Simulation summary

Compound; Symmetry; System; Functional; Remark; Result
antipolar orthorhombic (Pbca) Hf0.5Zr0.5O2 with Y on 6.25% of the cation sites, Sc on 6.25% of the cation sites and compensating vacancies on 3.12% of the O sites; -; stress-free, one quasi-random Hf14Zr14Y2Sc2O62 cell; r2SCAN+rVV10; "not checked against measurements; the polar phase is strongly distorted"; ΔE vs. Pca2_1 -0.7 meV per formula unit
non-crystalline In–Ga–Zn oxide with [In]:[Ga]:[Zn] = 3:1:2; -; "O atom (bonded to 2 In and 1 Ga; 3.36 Å from the defect) at an O vacancy (charge 0; the missing O was bonded to 1 In, 1 Ga and 2 Zn; nearest metals In at 1.4 Å, Zn at 1.8 Å, Zn at 2.6 Å, Ga at 3.0 Å and Ga at 3.6 Å)"; r²SCAN; "such values missed their lab check; a learned potential made the glass"; "C_Q (e²qQ/h) of ¹⁷O 5.17 MHz; quadrupolar asymmetry parameter η_Q 0.52"
Al(N(CH₃)₂)(CH₃)* → Al(CH₃)* + N(CH₃)₂* over the Al/Sc-terminated Al₃Sc (111) surface; -; -; rev-vdW-DF2; this method puts whole depositions too far uphill; reaction energy at infinite separation of the adsorbed species 0.37 eV
attack by HF₂⁻(aq) on the SiON model cluster Si(NH₂)(OH)₂-OSiH₃ with rupture of the Si–O bond; -; associative pathway, 3 additional explicit waters, etchant concentration 1 mol/L; ωB97M-V/SMD//B3LYP-D4; this method missed its lab check; "relative Gibbs energy of the pre-reactive complex (25 °C, separated reactants as zero) 12.9 kJ/mol; ΔG of TS1 for Si-F bond formation at 25 °C with respect to the separate reactants 38.0 kJ/mol; free energy of intermediate 1 (adduct) at 25 °C with respect to the separated reactants -28.7 kJ/mol; ΔG‡(TS2) with respect to the separated reactants for Si–F bond formation at 25 °C 21.5 kJ/mol; Gibbs free energy of the second intermediate (adduct) relative to the separated reactants at 25 °C -25.4 kJ/mol; TS3 free energy vs. free reactants (Si-O bond rupture, 25 °C) 31.4 kJ/mol"
the aqueous cleavage of the Ga-O bond of Ga(OH)2(H2O)-OGa(OH)2(H2O) (a cluster model of Ga2O3) by HF2⁻ with NH4⁺; -; 3 further explicit waters, etchant at 1 mol/L, its parts already together, a path on which the metal first binds the new group; ωB97M-V/C-PCM//B3LYP-D4; "this method missed its lab check; includes the metal's uptake of water; the metal may hold too few waters; forms with a further bridge, which can be much lower, were left out"; "relative Gibbs energy of the pre-reactive complex (25 °C, separated reactants as zero) -12.5 kJ/mol; ΔG of TS1 for Ga-F bond formation at 25 °C with respect to the separate reactants 13.1 kJ/mol; Gibbs energy change at 25 °C from the separated reactants to the first intermediate (bond uncleaved, metal bearing a new group other than water) -22.1 kJ/mol; ΔG‡(TS2) with respect to the separated reactants for Ga–F bond formation at 25 °C -11.9 kJ/mol; G(INT2) − G(separated reactants) at 25 °C (bond intact, new non-aqua ligand on the metal) -61.1 kJ/mol; TS3 free energy vs. free reactants (Ga-O bond rupture, 25 °C) -34.8 kJ/mol"
amorphous HfO₂ with a starting OH coverage of 6.7 nm⁻² and an adsorbed HF loading of 5.0 nm⁻²; -; reaction HF(g) → HF(surface, split or whole), 1.20 nm² supercell; HSE06//r2SCAN+rVV10; "not checked against measurements; a rebuilt layer, which a real surface needn't reach; one patch of a glass that a learned potential made"; "average reaction energy from zero to this coverage -1.19 eV; mean ΔE_rxn from 3.3 nm⁻² up to this coverage -1.05 eV"
AlN (aluminum nitride); -; complex of Mg at the Al position and H in an interstitial position, charge-state-specific ground-state geometry; HSE; not checked against measurements; "relaxation volume in charge state 0 6.7 Å^3; slope of the defect formation energy versus biaxial strain in the (001) plane (tensile positive) for charge state 0 -130 meV/%; dE_f/dε for uniaxial stress ∥ [100] (ε > 0 in tension, q = 0, min. over orientations) -69 meV/%; dE_f/dε for uniaxial stress ∥ [100] (ε > 0 in tension, q = 0, max. over orientations) -35 meV/%"
tetragonal (P42/nmc) HfO2 with Ca on 6.25% of the cation sites and compensating vacancies on 3.12% of the O sites; -; stress-free, one quasi-random Hf30Ca2O62 cell; r2SCAN+rVV10; "this method missed its lab check; the tetragonal cell is distorted, and is tetragonal only on average"; "tr(ε^S)/3 (static, relative) 27.8; lowest principal clamped static permittivity ε^S 25.7; intermediate principal value of the clamped static dielectric tensor 26.0; ε_max^S (static, largest principal value) 31.7"
ZrSi (zirconium monosilicide); Cmcm, orthorhombic; off-stoichiometric, +0.2 at.% Zr; r2SCAN + transition-state theory with r2SCAN vibrations; "this method missed its lab check on diffusion in compounds; a lower path may exist"; "activation energy for net-transport (non-tracer) diffusion of whole formula units along the b axis at 300 °C 5.43 eV; log10 of the mass-transport (not tracer) diffusion coefficient of whole formula units in cm²/s at 100 °C along the b axis -74.1; log10 of the mass-transport (not tracer) diffusion coefficient of whole formula units in cm²/s at 300 °C along the b axis -48.5; log10 of the mass-transport (not tracer) diffusion coefficient of whole formula units in cm²/s at 400 °C along the b axis -41.4; pre-exponential factor of the net-transport (non-tracer) diffusion coefficient of whole formula units along the b axis 0.2 cm²/s; activation volume of the effective mass-transport diffusion coefficient of complete formula units, non-tracer, ∥ b 1.36 atomic volumes"
CHNH₂(a) → CNH₂(a) + H(a) on the Rh(111) facet; -; -; RPBE//rev-vdW-DF2; -; activation energy from the adsorbed reactant 0.35 eV
reaction Mo(CH2CHCH2)Cp(CO)2* → Mo(cyclo[CCHCHCHCH])(CH2CHCH2)(CO)2* + H* on Mo(110) precovered with 11.4 H per nm²; -; supercell area of 1.75 nm²; RPBE//rev-vdW-DF2; -; "apparent activation barrier, referenced to the gas-phase reactant 1.68 eV; ΔΔE_TS (covered − clean, each vs. gas phase) 2.73 eV"
α-quartz silica; -; complex of Sn at the Si position and H in an interstitial position, charge state -1; r²SCAN; such values missed their lab check; "O 1s binding energy shift relative to defect-free bulk in the initial-state approximation (single atom 1.4 Å from the defect centre) -1.88 eV; O 1s binding energy shift relative to defect-free bulk in the initial-state approximation (single atom 1.9 Å from the defect centre) -2.34 eV; O 1s binding energy shift relative to defect-free bulk in the initial-state approximation (single atom 2.0 Å from the defect centre) -2.15 eV; O 1s binding energy shift relative to defect-free bulk in the initial-state approximation (single atom 2.1 Å from the defect centre) -2.10 eV; Si 2p binding energy shift relative to defect-free bulk in the initial-state approximation (single atom 2.8 Å from the defect centre) -1.27 eV; silicon 2p initial-state core-level shift (CLS) in binding energy with respect to the pristine crystal, for the one atom with the lower value among 2 inequivalent types 3.2 Å from the center of the defect -1.47 eV"
dimethylaluminium chloride adsorbed on adsorbate-free Cu₂O(111); -; intact molecule, surface coverage 0.81 nm^-2; r2SCAN+rVV10; "not checked against measurements; the surface is metastable, as it has a lower form; at best metastable, as a reacted form is lower in r2SCAN+rVV10"; adsorption energy relative to ½ [AlMe2Cl]2 -2.09 eV
SiH₄ on O/Ru(0001) at an O precoverage of 7.9 atoms/nm²; -; supercell area of 1.02 nm²; rev-vdW-DF2; it may split as it lands; "shortest Si-Ru distance (adsorbate Si, surface Ru) 2.38 Å; shortest H-Ru distance (adsorbate H, surface Ru) 1.68 Å; max. Si-H bond length (adsorbate) 1.85 Å"
gaseous AlCl3(NMe3)⁻; -; doublet, in loosely held pieces, anion of: trichloro(trimethylamine)aluminium; ωB97X-D3(BJ); -; "net atomic charge of aluminum in the Hirshfeld scheme 0.39 e; min. signed Hirshfeld charge on one Cl atom -0.35 e; most positive Hirshfeld charge on a single Cl atom -0.32 e; integrated spin density on the Al atom (Hirshfeld partitioning) 0.01; integrated spin density on each Cl atom (Hirshfeld partitioning) 0.00"
gaseous BH2I; -; p = 10 Pa, p(N₂) = 100 Pa; unimolecular rate theory on ωB97M(2)//PBE0-D3(BJ); the same calculation in ωB97M-V missed its lab check on main-group rates; "lg(k_upper / s⁻¹) at 100 °C, one-step unimolecular decomposition, sum over channels -38.6; lg(k_upper / s⁻¹) at 200 °C, one-step unimolecular decomposition, sum over channels -28.0; lg(k_upper / s⁻¹) at 300 °C, one-step unimolecular decomposition, sum over channels -21.2; lg(k_upper / s⁻¹) at 400 °C, one-step unimolecular decomposition, sum over channels -16.4"